Computed values

(001) silicon with Hf0.5Zr0.5O2 over an interlayer of SiO2, O atom (bonded to 1 Hf at 1.93 Å and 1 Zr at 1.99 Å with an angle of 102°; 2.4 Å from the defect's centre; 0.2 Å into the amorphous SiO2 from the SiO2/Hf0.5Zr0.5O2 interface nearest the channel's lower face) at interstitial H (charge -1; 2.2 Å into the amorphous SiO2 from the SiO2/Hf0.5Zr0.5O2 interface nearest the channel's lower face) in a stack | r²SCAN ΔSCF on HSE06 geometries (remark: atoms' shifts narrowly missed their lab check; one small model of the interface) | O 1s binding energy shift with respect to the average peak position within the amorphous SiO2 on top of the channel without the defect: -2.75 eV
α-cristobalite SiO2(101) surface with 4.9 single silanol groups per nm², O atom (in C3H8O2V; bonded to V) of the adsorbed product of the step O-VO(OiPr)2* → O-VHO(OiPr)* + Me2C=O (earlier: VO(OiPr)3 binds at O-H and loses OiPr as iPrOH), coverage 0.61 per nm² | HSE06 ΔSCF on r²SCAN+rVV10 geometries (remark: not checked against measurements; the product may have lower forms) | core-level O 1s binding-energy shift (relative to O bonded to V in gaseous VO(OiPr)3): 0.46 eV
amorphous Ga-Zn-O with Ga:Zn = 1:5, O atom (neighbours Ga at 1.82 Å (which has 4 O), Zn at 1.93 Å (4 O), Zn at 1.96 Å (3 O); 2.5 Å from the defect) at an O vacancy (charge 0; the missing O was bonded to 1 Ga and 3 Zn; nearest metals Zn at 1.5 Å, Zn at 1.6 Å, Zn at 1.6 Å, Ga at 2.6 Å and Zn at 3.2 Å) | LAK ΔSCF on r²SCAN geometries (remark: not checked against measurements; a learned potential made the glass) | O 1s chemical shift in binding energy, referenced to the average of all O sites in the defect-free film: -0.73 eV
amorphous In-Zn-O with In:Zn = 1:1, O atom (neighbours Zn at 1.91 Å (which has 4 O), Zn at 1.91 Å (4 O), In at 2.11 Å (5 O); 3.05 Å from the defect) at interstitial H (charge -1; as H on metal; nearest metals Zn at 1.6 Å, Zn at 1.7 Å, In at 3.3 Å, Zn at 3.5 Å and In at 3.6 Å) | HSE06 ΔSCF on r²SCAN geometries (remark: not checked against measurements; a learned potential made the glass; usually not the lowest form at this charge; without the cell's charged background, about 0.2 eV higher per unit of positive charge) | O 1s chemical shift in binding energy, referenced to the average of all O sites in the defect-free film: -0.34 eV
corundum (alumina), Ir at an interstitial site (Ir_i), charge +3, atom: O with 3 Al at 1.85 to 2.10 Å and 1 Ir at 1.98 Å, 2.0 Å from the defect | PBEsol ΔSCF on r²SCAN geometries (remark: such values missed their lab check; metastable, as the same atoms form a lower defect) | binding-energy shift of the O 1s photoemission peak from its position in the defect-free material: 1.46 eV
slab of GaN with SiO2-covered polar faces, O atom (bonded to 2 Si at 1.60 to 1.64 Å with an angle of 156°; 2.4 Å from the defect's centre; 1.5 Å into the amorphous SiO2 from the interface at the N face (000-1) of GaN) at interstitial H (charge +1; 0.1 Å into the amorphous SiO2 from the interface at the N face (000-1) of GaN) in a stack | HSE06 ΔSCF (remark: atoms' shifts narrowly missed their lab check; one small model of the interface) | core-level shift (CLS) of O 1s from its mean binding energy inside the pristine (defect-free) amorphous SiO2: 1.06 eV
hydroxylated hexagonal La2O3(0001), with 10.0 OH per nm², surface O atom (bonded to H and 2 La; accepting an H bond from O; level with the adsorbate-free surface's top heavy atom) beside the adsorbed product of the step O-H* + O-AlEt2* → (O)2AlEt* + C2H6 (earlier: AlEt3 monomer binds at O-H and loses Et as C2H6), coverage 0.83 per nm² | HSE06 ΔSCF on r²SCAN+rVV10 geometries (remark: its lab check passed, but had no case like this; one of several forms of this termination; the surface is metastable, as it has a lower form; the substrate's O line converged slowly; the product may have lower forms; a little less sure, as it converged slowly) | O 1s binding energy shift relative to the substrate peak: 2.20 eV
amorphous HfO2/amorphous SiO2 heterostructure, O atom (bonded to 3 Hf at 2.05 to 2.37 Å; 5.3 Å from the defect's centre; 2.5 Å into the amorphous HfO2 from the interface) at interstitial H (charge -1; 1.8 Å into the amorphous SiO2 from the interface) in a stack | HSE06 ΔSCF (remark: atoms' shifts narrowly missed their lab check; one small model of the interface) | core-level shift (CLS) of O 1s from its mean binding energy inside the pristine (defect-free) amorphous HfO2: -0.03 eV
amorphous In-Ga oxide (In:Ga = 3:1), O atom (neighbours Ga at 1.93 Å (which has 4 O), In at 2.11 Å (5 O), In at 2.21 Å (6 O), In at 2.24 Å (6 O)), defect-free, quenched sample 5 | LAK ΔSCF on r²SCAN geometries (remark: not checked against measurements; a learned potential made the glass) | O 1s chemical shift in binding energy, referenced to the average of all O sites in the defect-free film: 0.76 eV
amorphous Al2O3/amorphous InGa3Zn2O8 heterostructure, O atom (bonded to 3 Al at 1.79 to 1.97 Å; 3.6 Å from the defect's centre; 2.5 Å into the amorphous Al2O3 from the interface) at an O vacancy with added 2 H (charge +2; 0.1 Å into the amorphous Al2O3 from the interface) in a stack | r²SCAN ΔSCF on HSE06 geometries (remark: atoms' shifts narrowly missed their lab check; one small model of the interface; includes a wider rearrangement of the stack) | core-level shift (CLS) of O 1s from its mean binding energy inside the pristine (defect-free) amorphous Al2O3: 0.46 eV
amorphous HfO2 on amorphous InGaZn4O7, O atom (bonded to 3 Zn at 1.97 to 2.00 Å and 1 In at 2.27 Å; 4.6 Å from the defect's centre; 3.3 Å into the amorphous InGaZn4O7 from the interface) at an O vacancy with added N (charge +1; 0.2 Å into the amorphous HfO2 from the interface) in a stack | HSE06 ΔSCF (remark: atoms' shifts narrowly missed their lab check; one small model of the interface) | core-level shift (CLS) of O 1s from its mean binding energy inside the pristine (defect-free) amorphous InGaZn4O7: -0.14 eV
amorphous In-Ga oxide (In:Ga = 1:5), O atom (of a hydroxyl; neighbours Ga at 1.95 Å (which has 4 O), Ga at 2.24 Å (5 O), In at 2.24 Å (6 O); H at 0.995 Å; 0.99 Å from the defect) at interstitial H (charge +1; as a hydroxyl; nearest metals Ga at 2.4 Å, Ga at 2.5 Å, Ga at 2.6 Å, In at 2.8 Å and Ga at 2.8 Å) | HSE06 ΔSCF on r²SCAN geometries (remark: a learned potential made the glass; without the cell's charged background, about 0.2 eV higher per unit of positive charge) | O 1s chemical shift in binding energy, referenced to the average of all O sites in the defect-free film: 1.31 eV
amorphous Al2O3 between Mo(110) electrodes with 6.2 more O per nm², O atom (bonded to 1 Al at 1.76 Å and 2 Mo at 2.06 to 2.10 Å; 3.6 Å from the defect's centre; 1.9 Å into the amorphous Al2O3 from the electrode's outer plane) at interstitial C (in the electrode's outer plane) in a stack | PBEsol ΔSCF on r²SCAN geometries (remark: atoms' shifts narrowly missed their lab check; one small model of the interface; the stack has a lower, rebuilt form; includes a wider rearrangement of the stack) | XPS binding-energy shift of O 1s from the same atom's defect-free value: -0.64 eV | initial-state O 1s binding energy shift relative to the same atom in the defect-free structure: -0.92 eV | ΔE_B^final(O 1s), screening term only, vs. the same atom without the defect: 0.28 eV
amorphous Ga-Zn-O with Ga:Zn = 2:1, O atom (neighbours Ga at 1.88 Å (which has 4 O), Ga at 1.88 Å (4 O), Ga at 2.03 Å (5 O); 3.34 Å from the defect) at an O vacancy (charge 0; the missing O was bonded to 2 Ga and 2 Zn; nearest metals Zn at 2.1 Å, Ga at 2.2 Å, Ga at 2.2 Å, Zn at 2.3 Å and Ga at 3.5 Å) | LAK ΔSCF on r²SCAN geometries (remark: not checked against measurements; a learned potential made the glass) | O 1s chemical shift in binding energy, referenced to the average of all O sites in the defect-free film: 0.05 eV
amorphous phase of In-Ga-Zn-O with 1:3:2 cation stoichiometry, O atom (neighbours Ga at 1.87 Å (which has 4 O), Ga at 2.05 Å (3 O), In at 2.23 Å (6 O), In at 2.23 Å (6 O); 3.35 Å from the defect) at an O vacancy holding one H (charge -1; as H on metal; the missing O was bonded to 2 Ga and 1 Zn; nearest metals Ga at 1.6 Å, Zn at 1.7 Å, Ga at 1.9 Å, Ga at 2.9 Å and Zn at 3.4 Å) | HSE06 ΔSCF on r²SCAN geometries (remark: not checked against measurements; a learned potential made the glass; it may ionize in a larger cell; metals trap two of the electrons, and in HSE06 such forms are almost never as stable as charge +1; without the cell's charged background, about 0.2 eV higher per unit of positive charge) | O 1s chemical shift in binding energy, referenced to the average of all O sites in the defect-free film: -0.38 eV
amorphous Ga-Zn-O with Ga:Zn = 1:1, O atom (neighbours Ga at 1.85 Å (which has 4 O), Zn at 1.93 Å (4 O), Zn at 2.09 Å (3 O), Zn at 2.13 Å (3 O); 3.22 Å from the defect) at an O vacancy (charge 0; the missing O was bonded to 1 Ga and 3 Zn; nearest metals Zn at 1.5 Å, Zn at 1.6 Å, Zn at 1.9 Å, Ga at 1.9 Å and Zn at 3.7 Å) | LAK ΔSCF on r²SCAN geometries (remark: not checked against measurements; a learned potential made the glass) | O 1s chemical shift in binding energy, referenced to the average of all O sites in the defect-free film: -0.49 eV
amorphous Al2O3/amorphous In3GaZn2O8 heterostructure, O atom (bonded to 3 Al at 1.79 to 1.85 Å; 2.6 Å from the defect's centre; 3.0 Å into the amorphous Al2O3 from the interface) at an O vacancy (charge +2; 2.1 Å into the amorphous Al2O3 from the interface) in a stack | HSE06 ΔSCF (remark: atoms' shifts narrowly missed their lab check; one small model of the interface; includes a wider rearrangement of the stack; atoms move off their sites) | core-level shift (CLS) of O 1s from its mean binding energy inside the pristine (defect-free) amorphous Al2O3: 0.77 eV
(001)Si/SiO2 structure (model no. 3), O atom (bonded to 2 Si at 1.61 to 1.62 Å with an angle of 156°; 4.1 Å from the defect's centre; 0.3 Å into the amorphous SiO2 from the interface) at a Si vacancy with added 3 H (charge +1; 3.3 Å into the Si from the interface) in a stack | PBEsol ΔSCF on HSE06 geometries (remark: atoms' shifts narrowly missed their lab check; one small model of the interface; a final state kept from drawing electrons into an empty level) | XPS binding-energy shift of O 1s from the same atom's defect-free value: 0.20 eV | initial-state O 1s binding energy shift relative to the same atom in the defect-free structure: 0.20 eV | ΔE_B^final(O 1s), screening term only, vs. the same atom without the defect: 0.00 eV
amorphous Ga-Zn oxide (Ga:Zn = 1:2), O atom (of a hydroxyl; neighbours Zn at 1.94 Å (which has 4 O), Zn at 2.05 Å (4 O), Zn at 2.25 Å (3 O); H at 0.969 Å; 0.97 Å from the defect) at interstitial H (charge -1; as a hydroxyl; nearest metals Zn at 2.3 Å, Zn at 2.4 Å, Zn at 2.4 Å, Zn at 2.7 Å and Ga at 2.9 Å) | HSE06 ΔSCF on r²SCAN geometries (remark: a learned potential made the glass; it may ionize in a larger cell; metals trap two of the electrons, and in HSE06 such forms are almost never as stable as charge +1; includes a lasting rearrangement of the glass; without the cell's charged background, about 0.2 eV higher per unit of positive charge) | O 1s chemical shift in binding energy, referenced to the average of all O sites in the defect-free film: 1.38 eV
amorphous Al2O3/amorphous InGaZn4O7 heterostructure, O atom (bonded to 3 Al at 1.79 to 1.93 Å; 3.6 Å into the amorphous Al2O3 from the interface) in a stack | r²SCAN ΔSCF on HSE06 geometries (remark: atoms' shifts narrowly missed their lab check; one small model of the interface) | E_B − ⟨E_B⟩ for O 1s (average taken inside the amorphous Al2O3): 0.20 eV
amorphous Ga2O3, O atom (of a hydroxyl; neighbours Ga at 1.83 Å (which has 4 O), Ga at 2.03 Å (6 O); H at 0.978 Å; 0.98 Å from the defect) at interstitial H (charge -1; as a hydroxyl; nearest metals Ga at 2.3 Å, Ga at 2.5 Å, Ga at 2.7 Å, Ga at 2.8 Å and Ga at 3.0 Å) | r²SCAN ΔSCF (remark: a learned potential made the glass; metals trap two of the electrons; includes a lasting rearrangement of the glass; without the cell's charged background, about 0.2 eV higher per unit of positive charge) | O 1s chemical shift in binding energy, referenced to the average of all O sites in the defect-free film: 0.95 eV
Si(111), with one Cl on each top Si atom, O atom (bonded to 2 Si of the surface; one of 2 alike) of reacted RuO4 (split into ClO2Ru (with Cl from the slab, on Si) and 2 × O (on Si)), coverage 0.87 per nm² | PBEsol ΔSCF on r²SCAN+rVV10 geometries (remark: not checked against measurements; other products may be lower) | chemical shift ΔE_b of the oxygen 1s binding energy relative to oxygen bonded to ruthenium in RuO4 vapour: -2.72 eV
a-HfO2 between two TaN(001) contacts (4.8 extra O/nm²), O atom (bonded to 2 Hf at 2.01 to 2.18 Å and 1 Ta at 2.03 Å; 2.2 Å from the defect's centre; 2.1 Å into the amorphous HfO2 from the electrode's outer plane) at interstitial H (1.8 Å into the amorphous HfO2 from the electrode's outer plane) in a stack | r²SCAN ΔSCF (remark: atoms' shifts narrowly missed their lab check; one small model of the interface; the stack has a lower, rebuilt form; the shift's zero is unsure by a few tenths of an eV) | O 1s binding energy shift with respect to the average in defect-free amorphous HfO2 at 3–5.5 Å from the metal: -0.74 eV
amorphous phase of In-Ga-Zn-O with 2:3:1 cation stoichiometry, O atom (neighbours Ga at 1.86 Å (which has 4 O), In at 2.12 Å (6 O), In at 2.30 Å (6 O), Zn at 2.39 Å (5 O)), defect-free, quenched sample 4 | HSE06 ΔSCF on r²SCAN geometries (remark: not checked against measurements; a learned potential made the glass) | O 1s chemical shift in binding energy, referenced to the average of all O sites in the defect-free film: -0.63 eV
amorphous phase of In-Ga-Zn-O with 3:1:1 cation stoichiometry, O atom (neighbours Ga at 1.91 Å (which has 4 O), In at 2.08 Å (4 O), In at 2.22 Å (5 O), In at 2.38 Å (6 O); 2.84 Å from the defect) at an O vacancy holding one H (charge +1; as H on metal; the missing O was bonded to 4 In; nearest metals In at 2.1 Å, In at 2.2 Å, In at 2.6 Å, In at 2.6 Å and In at 3.7 Å) | HSE06 ΔSCF on r²SCAN geometries (remark: not checked against measurements; a learned potential made the glass; without the cell's charged background, about 0.2 eV higher per unit of positive charge) | O 1s chemical shift in binding energy, referenced to the average of all O sites in the defect-free film: 0.88 eV
amorphous phase of In-Ga-Zn-O with 1:3:6 cation stoichiometry, O atom (of those within 4 Å) whose 1s level changes most at interstitial H (charge -1) | HSE06 ΔSCF on r²SCAN geometries (remark: not checked against measurements; a learned potential made the glass; without the cell's charged background, about 0.2 eV higher per unit of positive charge; some sites include a lasting rearrangement of the glass; most sites probably have a lower form) | site-averaged O 1s CLS in 1 In + 1 Ga + 1 Zn coordination (3 sites, site BE minus mean O BE in the defect-free film): -0.47 eV | mean shift in O 1s core-electron binding energy (ΔCEBE) across the 3 sites whose first coordination shell is 4 Zn, measured from the O average in the defect-free film: -0.69 eV
amorphous In-Zn-O with In:Zn = 1:5, O atom (of a hydroxyl; neighbours Zn at 1.98 Å (which has 4 O), Zn at 2.01 Å (4 O), Zn at 2.07 Å (4 O); H at 0.982 Å; 0.98 Å from the defect) at two interstitial H from a split H2 (charge 0; as one H on metal and a hydroxyl; the metals nearest to either H are Zn at 1.7 Å, Zn at 1.7 Å, Zn at 2.3 Å, Zn at 2.4 Å and Zn at 2.6 Å) | HSE06 ΔSCF on r²SCAN geometries (remark: a learned potential made the glass) | O 1s chemical shift in binding energy, referenced to the average of all O sites in the defect-free film: 1.96 eV
amorphous phase of In-Ga-Zn-O with 3:1:2 cation stoichiometry, O atom (neighbours Ga at 1.85 Å (which has 4 O), Zn at 1.95 Å (5 O), Zn at 2.08 Å (5 O), Zn at 2.43 Å (4 O); 2.82 Å from the defect) at an O vacancy holding two H (charge 0; as two H on metals; the missing O was bonded to 2 In, 1 Ga and 1 Zn; nearest metals In at 2.0 Å, In at 2.2 Å, Ga at 2.3 Å, Zn at 2.8 Å and Ga at 3.3 Å) | HSE06 ΔSCF on r²SCAN geometries (remark: not checked against measurements; a learned potential made the glass; includes a lasting rearrangement of the glass) | O 1s chemical shift in binding energy, referenced to the average of all O sites in the defect-free film: 0.13 eV
TiN(111)/o-Hf0.5Zr0.5O2/TiN(111) capacitor with 5.6 excess O atoms/nm², O atom (bonded to 2 Hf at 2.05 to 2.30 Å and 2 Zr at 2.10 to 2.46 Å; 2.5 Å from the defect's centre; 4.1 Å into the orthorhombic Hf0.5Zr0.5O2 from the electrode's outer plane that the polarization points away from) at an O vacancy (4.0 Å into the orthorhombic Hf0.5Zr0.5O2 from the electrode's outer plane that the polarization points away from) in a stack | LAK ΔSCF on r²SCAN geometries (remark: atoms' shifts narrowly missed their lab check; one small model of the interface; the oxide has a head-to-head domain wall) | XPS binding-energy shift of O 1s from the same atom's defect-free value: -0.06 eV
o-Hf0.5Zr0.5O2(100)/a-SiO2 heterostructure, O atom (bonded to 2 Si at 1.61 to 1.66 Å with an angle of 122°; 4.2 Å from the defect's centre; 1.6 Å into the amorphous SiO2 from the interface) at an O vacancy (charge +2; 0.4 Å into the orthorhombic Hf0.5Zr0.5O2 from the interface) in a stack | r²SCAN ΔSCF on HSE06 geometries (remark: atoms' shifts narrowly missed their lab check; one small model of the interface; the alloy is an ordered stand-in) | XPS binding-energy shift of O 1s from the same atom's defect-free value: 2.64 eV
amorphous phase of In-Ga-Zn-O with 1:1:2 cation stoichiometry, O atom (neighbours Ga at 1.90 Å (which has 4 O), Zn at 1.94 Å (4 O), Ga at 2.06 Å (5 O), In at 2.41 Å (5 O)), defect-free, quenched sample 8 | LAK ΔSCF on r²SCAN geometries (remark: not checked against measurements; a learned potential made the glass) | O 1s chemical shift in binding energy, referenced to the average of all O sites in the defect-free film: 0.26 eV
GeO2 on Ge(001), O atom (bonded to 2 Ge at 1.74 to 1.76 Å with an angle of 135°; 2.2 Å from the defect's centre; 0.2 Å into the amorphous GeO2 from the interface) at an O vacancy (charge 0; 0.9 Å into the Ge from the interface) in a stack | r²SCAN ΔSCF on HSE06 geometries (remark: atoms' shifts narrowly missed their lab check; one small model of the interface) | core-level shift (CLS) of O 1s from its mean binding energy inside the pristine (defect-free) amorphous GeO2: -0.73 eV